First-principles data

HSE06+D3(BJ) run on NbPdTe2 (space group P21/c), sheet, 1 layer (remark: doubtful: it includes the strain energy of another functional's geometry) finished: energy of formation = -0.33 eV per atom
MS-PBEl run on monoclinic Zr2VN2 (space group C2/m) finished: density of states within about 0.2 eV of the Fermi level = 0.385 states/eV per atom